Computed values

DFT-HSE06 predicts that a vacancy of Si next to interstitial H in diamond cubic Si in Fd-3m (charge 0, spin 1/2, about Cs symmetry, nucleus: Si with 3 Si at 2.35 to 2.49 Å, 3.72 Å from the atom with the most spin, mean of 2 alike) has a net spin on the atom (in its Voronoi cell) of 0.023 electrons, a net s spin on the atom (in its PAW sphere) of 0.003 electrons, a net p spin on the atom (in its PAW sphere) of 0.004 electrons and a net d spin on the atom (in its PAW sphere) of 0.002 electrons.